First-principles data

We ran PBEsol ΔSCF on r²SCAN+rVV10 geometries on a surface Rh atom (bonded to 9 Rh, and to C and Al of the adsorbate; 0.2 Å above the adsorbate-free surface's top heavy atom) beside intact adsorbed AlMe2Cl on pristine rhodium (111) substrate (surface concentration Γ = 1.01 nm⁻²) (remark: its lab check passed, but had no case like this; partly dissociated, with a bond stretched by over 18%; at best metastable, as a reacted form is lower) and found that its Rh 3d5/2 XPS peak position on a Fermi-referenced binding-energy scale calibrated with one measured line is 307.12 eV and its Rh 3d5/2 chemical shift referenced to the substrate's own Rh 3d5/2 line is -0.09 eV.